Task: estimate the rev-vdW-DF2//r²SCAN+rVV10 result for Hf(NMe2)4 adsorbed on β-Si3N4(0001) with 6.0 Si-H and 6.0 NH per nm² (coverage 0.67 per nm², intact) (remark: not checked against measurements).
Answer: ΔE_ads (negative means binding) -0.65 eV

Task: estimate the rev-vdW-DF2//r²SCAN+rVV10 result for SiH(NMe2)3 adsorbed on amorphous HfO2 with 6.7 F per nm² (molecular adsorbate, areal density 0.84 nm⁻²) (remark: not checked against measurements; one small patch, and a learned potential made the glass; the surface is metastable, as it has a lower form).
Answer: ΔE_ads (negative means binding) -1.65 eV

Task: estimate the HSE06-D3//r²SCAN+rVV10 result for AlMe2(OiPr) adsorbed on hydroxylated β-Ga2O3(010), with 5.8 terminal OH and 5.8 bridging OH per nm² (coverage 0.73 per nm², intact) (remark: not checked against measurements; counts from the monomer, though the vapour can be largely dimers; a bond of the surface opens).
Answer: ΔE_ads (negative means binding) -2.10 eV

Q: What does r²SCAN+rVV10//rev-vdW-DF2 give for HI(ads) on PhEt/Mo(110) (PhEt coverage 1.7 nm⁻²) (1.75 nm² cell, PhEt: ethylbenzene) (remark: the same calculation in rev-vdW-DF2 missed its lab check on clean surfaces; the search may have missed a lower arrangement of the layer)?
A: The binding energy to the surface (negative if bound) is -0.93 eV.

Q: What does r²SCAN+rVV10 give for dicobalt hexacarbonyl tert-butylacetylene adsorbed on fluorinated bixbyite Y2O3(111), with 3.1 bridging F per nm² (coverage 0.52 per nm², intact) (remark: not checked against measurements; a bond of the surface opens)?
A: The ΔE_ads (negative means binding) is -1.63 eV.

Q: What does r²SCAN+rVV10//rev-vdW-DF2 give for Ru(acac)2(CO)2 adsorbed on Ru(0001) precovered with 15.7 Zn per nm² (1.59 nm² cell, acac: acetylacetonate) (remark: the same calculation in rev-vdW-DF2 missed its lab check on clean surfaces)?
A: The binding energy to the surface (negative if bound) is -0.67 eV.

Task: estimate the r²SCAN+rVV10//rev-vdW-DF2 result for Ni(tmeda)Cl2 adsorbed on Al-terminated NiAl(100) (tmeda: tetramethylethylenediamine) (remark: the same calculation in rev-vdW-DF2 missed its lab check; may be bound too weakly, as this method favours another spin; some starts fell apart, so it may be short-lived).
Answer: binding energy to the surface (negative if bound) -4.85 eV and reaction energy of formation from solid nickel and the gases CH4, NH3, HCl and H2 0.22 eV

Q: What does r²SCAN+rVV10//rev-vdW-DF2 give for H2* on Al-terminated Ni2Al3(10-11) (remark: the same calculation in rev-vdW-DF2 missed its lab check)?
A: The binding energy to the surface (negative if bound) is -0.05 eV.